According to rev-vdW-DF2//r2SCAN+rVV10, the etch step (*N)SiF3 + HF(g) → *NH + SiF4(g) (HF breaking the last Si-N back bond; once the site has reacted with 2 HF) on amorphous Si3N4 functionalized with NH2 (4.3/nm²) and NH (4.3/nm²) (at the Si that starts bonded to F at 1.58, F at 1.58, F at 1.58 and N at 1.67 Å, whose 1.67 Å bond breaks, 1.16 nm² cell) (remark: r2SCAN+rVV10 missed its lab check on barriers; a higher saddle may lie on the way; its edge-sharing tetrahedra may be unusually reactive; one patch of a glass that a learned potential made; one site of one small amorphous model; the surface is metastable, as it has a lower form) has a barrier height ΔE‡ above the adsorbed pre-reaction complex of 1.31 eV, an ETS (relative to separated reactants) of 0.50 eV and a transition-state energy relative to the adsorbed products of 0.90 eV. According to harmonic transition-state theory on rev-vdW-DF2, the reaction Al(EtCp)(CH3)* → Al(EtCp)* + CH3* on Al/Ru-terminated RuAl(110) (remark: this method missed its lab check on barriers; an adsorbate's ring lies on the surface, and has nearly left its metal) has a 200 °C forward rate constant, log10(k/s⁻¹) of 6.4, a 300 °C forward rate constant, log10(k/s⁻¹) of 7.3 and a 400 °C forward rate constant, log10(k/s⁻¹) of 8.0. According to r2SCAN+rVV10, the band of the O-H stretch of OH bonded to three Y (one mode per cell) at the reacting site before the step O-H* + SiMe3(NMe2) → O-SiMe3* + HNMe2 on bixbyite Y2O3(111) hydroxylated to 3.1 bridging OH groups per nm² (1.9 nm² cell) (remark: such values missed their lab check in r2SCAN+rVV10) has a band position (harmonic approximation) of 3807 cm⁻¹, an anharmonic wavenumber estimated from a Morse potential of 3619 cm⁻¹ and a ν̃_harm with H replaced by ²H of 2771 cm⁻¹. At the collision-limit rate theory on CCSD(T)//ωB97X-D3(BJ) level, the gas-phase protolysis YCl3 + HI → YCl2I + HCl (remark: the same calculation in ωB97M-V missed its lab check on rates; no saddle was found, and the real rate may be far lower) shows a log10 rate constant (upper bound, cm3 molecule-1 s-1, 100 °C, high-P limit) of -10.1, a log10 rate constant (upper bound, cm3 molecule-1 s-1, 200 °C, high-P limit) of -9.9, a log10 rate constant (upper bound, cm3 molecule-1 s-1, 300 °C, high-P limit) of -9.8 and a log10 rate constant (upper bound, cm3 molecule-1 s-1, 400 °C, high-P limit) of -9.8. At the HSE06 ΔSCF level, an O atom (bonded to 1 H at 0.96 Å and 2 Hf at 2.11 to 2.19 Å; bonded to the added H; 2.3 Å into the amorphous HfO2 from the interface) at an O vacancy with added 2 H (charge +2; 1.4 Å into the amorphous HfO2 from the interface) in a stack of HfO2/Si(001) (remark: atoms' shifts narrowly missed their lab check; one small model of the interface; the passivant doesn't stay bonded at the defect) shows an O 1s binding energy shift relative to the average inside the defect-free amorphous HfO2 of 2.04 eV. At the HSE06+rVV10 on r2SCAN+rVV10 geometries level, one Ga atom on free-standing monolayer 1H-WSe2 with two neighbouring empty Se columns (remark: the same calculation in r2SCAN+rVV10 missed its lab check) shows an adsorption energy at the most stable site, relative to the isolated atom (positive = bound) of 2.99 eV, a transition-state energy for penetration relative to the free atom of -2.26 eV, a most favourable site energy, adatom on the perfect sheet taken as zero of -2.06 eV and an energy at the through-sheet saddle point with respect to an adatom on the defect-free sheet of -1.33 eV. At the LAK on r2SCAN geometries level, an In atom (bonded to 4 O; to 5 O without the defect; 2.50 Å from the defect) at an O vacancy (charge +2; the missing O was bonded to 4 In; nearest metals In at 2.2 Å, In at 2.5 Å, In at 2.6 Å, In at 2.7 Å and In at 3.1 Å) in amorphous indium gallium zinc oxide with an atomic ratio of In:Ga:Zn = 3:1:1 (remark: such values missed their lab check, which had only other elements; a learned potential made the glass) shows a C_Q (e²qQ/h) of ¹¹⁵In of 306 MHz. According to rev-vdW-DF2, an ordered monolayer of the phosphonic acid C18H39O3P (R-PO(OH)2 → RPO3H* + ½ H2, R = octadecyl) on bare TiN(100) (4.48 molecules per nm², 2 per cell) (remark: not checked against measurements) has an average reaction energy per adsorbate (uncoated surface and gas as reference, negative = favourable) of -4.55 eV, a SAM formation energy per area vs the unfunctionalized surface and gas-phase precursor (favorable when negative) of -20.4 eV/nm² and a work function of the bare surface of 3.20 eV. At the optB88-vdW//rev-vdW-DF2 level, the reaction Co(iPr-amd)2(g) + Si2H6(g) → Co(s) + 2 SiH3N(C(CH3)(NCH(CH3)2))(CH(CH3)2)(g) (iPr-amd: N,N'-diisopropylacetamidinate) (remark: this method missed its lab check, putting depositions too far uphill) shows a ΔE_rxn (electronic) of -2.28 eV, a reaction Gibbs energy at 200 °C with all gaseous species at partial pressures of 1 bar of -2.25 eV, a reaction Gibbs energy at 300 °C with all gaseous species at partial pressures of 1 bar of -2.26 eV and a reaction Gibbs energy at 400 °C with all gaseous species at partial pressures of 1 bar of -2.26 eV. At the r2SCAN+rVV10 level, the band of the bend of OH bonded to Si (the lower in wavenumber of 2 such; one mode per cell) at the reacting site after the step O-SiMe3* + ZrCp(NMe2)3 → O-Zr(C5H5)(NMe2)2* + SiMe3(NMe2) (earlier: SiMe3(NMe2) binds at O-H and loses NMe2 as HNMe2) on SiO2(101) (α-cristobalite, 4.9 single silanols/nm²) (1.6 nm² cell) (remark: such values missed their lab check in r2SCAN+rVV10; the product may have lower forms) shows a band position (harmonic approximation) of 1035 cm⁻¹ and a ν̃_harm with H replaced by ²H of 788 cm⁻¹. At the r2SCAN on r2SCAN+rVV10 geometries level, a C atom (bonded to 3 H and Ga; one of 3 alike) of intact adsorbed GaMe3 on NH2-, OH- and NH-terminated amorphous Si2N2O (1.7, 3.4 and 3.4 per nm², respectively) (coverage 0.85 per nm²) (remark: one small patch, and a learned potential made the glass; the surface is metastable, as it has a lower form) shows a Bader atomic charge q(C) in the electronic ground state of -0.42 e, a QTAIM charge of C in the presence of the core hole, including the hole's charge of -1.22 e, a Bader electrons gained by the adsorbate upon core-hole creation (overestimates the charge transfer) of 0.09 and a highest minus lowest initial-state C 1s core-level shift (CLS) among like atoms of 0.15 eV. At the harmonic transition-state theory on RPBE//rev-vdW-DF2 level, Si3H8* → SiH3SiHSiH3* + H* on Ni/Si-terminated NiSi(111) with 2.6 preadsorbed PF3 per nm² (1.16 nm² cell) shows a base-10 logarithm of the per-site reverse rate constant in s⁻¹ at 300 °C and unit coverages of -0.2. At the r2SCAN-D4/SMD//B3LYP-D4 level, the HF-mediated splitting of the Ti–O bond in the Ti(OSiH3)2(OH)-OSiH3 cluster model of titanium silicate in aqueous media (3 further explicit waters, etchant at 1 mol/L, a path on which the metal first binds the new group) (remark: this method missed its lab check; includes the metal's uptake of water; the metal may hold too few waters; forms with a further bridge, which can be much lower, were left out) shows a relative free energy of the product complex (PC) at 25 °C, with the sum of the isolated reactants set to zero of -8.3 kJ mol⁻¹. According to optB88-vdW//rev-vdW-DF2, CH3CH2OH(ads) → CH3CH2O(ads) + H(ads) on Me-amd-precovered (2.5 nm⁻²) Ir(111) (1.61 nm² cell, Me-amd: N,N'-dimethylacetamidinate) (remark: the same calculation in rev-vdW-DF2 missed its lab check on clean surfaces' barriers) has an activation barrier relative to the adsorbed reactant of 0.74 eV and a reverse barrier height, Eb,rev, from products at infinite separation on the surface of 0.55 eV. At the r2SCAN on HSE06 geometries level, the lithium-oxygen pair (Li_Al–O_N) in wurtzite aluminium nitride [No. 186] (charge +1, spin 1, about Cs symmetry, nucleus: Al with 4 N at 1.87 to 1.89 Å, 1.89 Å from the atom with the most spin, mean of 2 alike, the lower in isotropic coupling's size of 2 such) (remark: the isotropic part lacks core polarization) shows an isotropic hyperfine parameter a for ²⁷Al of -12.5 MHz and a ²⁷Al anisotropic hyperfine constant b (A∥ = a + 2b) of 0.55 MHz. According to r²SCAN, an O atom (bonded to 2 In and 1 Zn; to 3 In and 1 Zn without the defect; 3.65 Å from the defect) at interstitial H (charge +1; as a hydroxyl; nearest metals Zn at 2.5 Å, Zn at 2.6 Å, Zn at 2.6 Å, In at 2.6 Å and In at 2.8 Å) in a-InZnO (In:Zn = 1:1) (remark: not checked against measurements; a learned potential made the glass; without the cell's charged background, about 0.2 eV higher per unit of positive charge; with the core hole its sign may differ) has an O 1s binding energy shift in the initial-state approximation, relative to the O mean in the pristine film of -0.32 eV and an O 1s binding energy shift without final-state effects, relative to the same atom in the absence of the defect of -0.47 eV. According to RPBE, O2/IrO2(110), clean surface (coverage 0.83 per nm², intact) (remark: the same calculation in r2SCAN+rVV10 missed its lab check; the thin slab distorts) has an Ead (negative values indicate attraction to the surface) of -1.23 eV. According to r2SCAN+rVV10, the reaction Si-O + H2 → Si-H + H-O of one molecule with one Si-O bond in Al2SiO5 in non-crystalline form (at one 1.57 Å bond picked for a low transition state, with the attacked Si bonded to 4 O, and the leaving O to 1 Si and 1 Al at an angle of 121° to the bond) (remark: this method missed its lab check on reaction energies; a learned potential made the glass; the search is unsure in glasses with a metal; the attacked bond doesn't fully break) has a reaction energy relative to the gas-phase molecule and the pristine glass (negative = exothermic) of 0.95 eV. At the ωB97M-V/SMD//B3LYP-D4 level, the InAs model cluster In(OH)2(H2O)-AsH2 at the third transition state of its indium–arsenic bond cleavage by HF in aqueous medium (no further explicit waters, etchant at 1 mol/L, a path on which the metal first binds the new group; at this point: In-As breaks) shows a bond order (Wiberg) of the In–As linkage to the departing fragment of 0.12, an IAO atomic charge at the In centre of 1.65 e and a leaving-arsenic IAO charge of 0.15 e. At the r²SCAN level, an In atom (bonded to 5 O; 3.57 Å from the defect) at an O vacancy with one H 2.2 Å away (charge -1; as H on metal; the missing O was bonded to 1 Ga and 2 Zn; the metals nearest to the vacant site are In at 1.6 Å, In at 1.8 Å, Ga at 2.5 Å, Zn at 2.6 Å and Zn at 3.2 Å) in amorphous indium gallium zinc oxide with an atomic ratio of In:Ga:Zn = 2:1:3 (remark: not checked against measurements; a learned potential made the glass; the structure isn't a minimum in HSE06; metals trap two of the electrons, and in HSE06 such forms are almost never as stable as charge +1; includes a lasting rearrangement of the glass; without the cell's charged background, about 0.2 eV higher per unit of positive charge; with the core hole its sign may differ) shows an In 1s binding energy shift in the initial-state approximation, relative to the In mean in the pristine film of 0.10 eV and an In 1s binding energy shift without final-state effects, relative to the same atom in the absence of the defect of 0.16 eV. At the HISS level, substitutional nitrogen (N_O) near the interface in an amorphous Al2O3-on-InGaZnO4 stack, both layers amorphous (0.6 Å into the amorphous InGaZnO4 from interface 2, at a site bonded to 1 Al + 1 Ga + 1 In, Fermi level at the VBM of amorphous InGaZnO4, against N2 molecules and O2 molecules) (remark: one site in one model; not converged with the cell's size; not checked against measurements) shows a defect formation energy in charge state +1 of 2.37 eV. At the r2SCAN molecular dynamics level, the recoil ejection of HfF from the surface of m-HfO2(-111) + 3.1 HF nm⁻² (added to the bare surface) (kick along the outward normal to the group HfF as a whole, which has 5 Hf-O bonds to the surface and whose Hf lies 2.23 Å below the highest atom, 1.31 nm² cell at 0 K, one trajectory after a recoil of 25.49 eV, the departing fragment being the kicked atoms with any ligands that hung on them, less any that have broken away) shows a rise of the departing fragment at 10.3 fs of 0.51 Å, a rise of the departing fragment at 22.3 fs of 1.07 Å, a rise of the departing fragment at 32.8 fs of 1.52 Å, a rise of the departing fragment at 46.3 fs of 2.04 Å, a rise of the departing fragment at 61.3 fs of 2.54 Å and a rise of the departing fragment at 77.8 fs of 3.01 Å. At the RPBE level, a single Sb adatom on Pt(111) (remark: the same calculation in r2SCAN+rVV10 missed its lab check on barriers) shows a lowest-barrier direction's hop activation energy of 0.255 eV. At the r²SCAN level, the (001) surface of Mo2C [Pbcn] (ζ-Fe2N-type structure, axes a < c < b, 15.6 Å slab, relaxed in the 1×1 cell, a cut that shares one atomic plane's atoms between the two sides, with C outermost on both sides, for the outermost C atom) shows an outward relaxation relative to the bulk-terminated position of -0.17 Å, a displacement parallel to the surface from the ideal bulk site of 2.14 Å, a Bader charge of -1.11 e and a shortest C-Mo interatomic distance of 1.94 Å.